crystal  space group  system  theory  result
trigonal WSiC2  P3m1  -  PBEsol  density of states N(E) averaged over approximately EF ± 0.4 eV 0.354 states/eV per atom
orthorhombic Fe2CoPd  Pmmm  -  PBEsol  density of states N(E) averaged over approximately EF ± 0.4 eV 0.801 states/eV per atom; spin polarisation near the Fermi level -57.72 %; largest on-site spin moment 2.783 μ_B
monoclinic HfNb3O8  Cm  at the lattice parameters of HfTi3O8  revPBE  density of states N(E) averaged over approximately EF ± 0.4 eV 0.335 states/eV per atom
monoclinic HfMoO4  Pc  -  WC  density of states N(E) averaged over approximately EF ± 0.4 eV 0.390 states/eV per atom